InGa3N4 (indium gallium nitride) in Cm, No. 8 / HSE06 / volume 12 A^3/atom
HgAg2GeTeSe3(110) in Cm, No. 8 / r2SCAN+rVV10 / γ_surf 0.4 J/m^2
Si5As3H3 in P6_3, No. 173 / r2SCAN / density 2.45 g cm⁻³ / cohesive energy (E_coh) 3.57 eV/atom
CuO (copper oxide) in Pbam, No. 55, temperature: 300 / r2SCAN+U / r2SCAN+U BTE 4ph share of heat-carrying phonon scattering at T = 300 K 4.9 % / phonon mean free path at 50% cumulative lattice thermal conductivity at 300 K (BTE, r2SCAN+U) 72.1 nm
AlTaO4 (aluminum tantalum oxide) in P2/c, No. 13 / HSE06 / calculated smallest direct gap 5.61 eV / density 7.52 g cm⁻³ / energy above the convex hull of competing phases 21 meV per atom [expt.: AlTaO4 (alumotantite, Pbcn): density = 7.47 g/cm³]
NF3 in R3c, No. 161 / HSE06 / calculated Eg 8.9 eV
Tl2ReTcS4 (thallium rhenium technetium sulfide) in P1, No. 1 / r2SCAN+rVV10 / enthalpy of formation -0.6 eV/atom
RuOs3Al12 intermetallic in Pmm2, No. 25 / HSE06 / calculated Eg 0.0 eV
half-Heusler SnPdZr / r2SCAN / compression modulus 129 GPa
sulvanite-type VCu3Se4 / r2SCAN+rVV10 / density 5.47 g cm⁻³ / energy above the convex hull of competing phases -100 meV per atom / cohesive energy (E_coh) 4.07 eV/atom
V3BN in P-3m1 / r2SCAN / enthalpy of formation -0.8 eV/atom
OsReTa2HfB2 in Amm2, No. 38 / r2SCAN / volume 13 A^3/atom